DFT results

Pd3Te4 (Fd-3m), without spin polarization
functional: r2SCAN meta-GGA
formation energy: -0.34 eV per atom